LiIn3As2S2 (space group P-4m2) by PET-MAD-S 1.6 (machine-learned potential) -> bulk modulus B 47 GPa